Calculated properties

Crystal	Case	Method	Remark	Transition-state energy relative to the adsorbed reactant [eV]
reaction Ir(EtCp)(cod)* → Ir(cod)* + (EtCp)* on Ir(211)	cod: 1,5-cyclooctadiene	optB88-vdW//rev-vdW-DF2	the same calculation in rev-vdW-DF2 missed its lab check; an adsorbate's ring lies on the surface, and has nearly left its metal	0.53
breakdown of CCCO already adsorbed on rhodium (100) into C2* and CO*	-	RPBE//rev-vdW-DF2	-	0.63
reaction HCOOH* → HCO* + OH* on Ru(0001) precovered with 3.1 Me-amd per nm²	1.59 nm² cell, Me-amd: N,N'-dimethylacetamidinate	r²SCAN+rVV10//rev-vdW-DF2	the same calculation in rev-vdW-DF2 missed its lab check on clean surfaces' barriers	0.28
the reaction MoOCl3* → MoCl3* + O* on Mo(110) precovered with 10.7 NH per nm²	1.12 nm² cell	r²SCAN+rVV10//rev-vdW-DF2	the same calculation in rev-vdW-DF2 missed its lab check on clean surfaces' barriers; the layer rearranges into a higher form than its reference, and a lower one may exist; it may split as it lands; further bonds break past the saddle	1.12